Simulation summary

In the lab, Ni (Fm-3m) shows a saturation moment per atom of 0.6 μB (bulk). hcp Ni (P63/mmc) was studied in HSE (remark: doubtful: the run may have ended in a false, metastable or unconverged electronic or spin state), where its net magnetic moment equals 0.91 μB per atom.